Calculated properties

Task: estimate the r2SCANh result for AlAuScLi [F4̄3m, cubic] (lattice parameters set to LiScAuGa values).
Answer: calculated band gap 0.89 eV

Q: What does MS-B86bl give for InZr₂N [R3m, rhombohedral]?
A: The volume is 17.5 Å³/atom.

Task: estimate the r2SCAN+SOC result for MoSi₂C₃ [P6₃mc, hexagonal].
Answer: energy of formation 0.03 eV/atom

Task: estimate the GGA-PBEsol result for SnZrHfSe₅Te [Cm, monoclinic].
Answer: calculated band gap 0.00 eV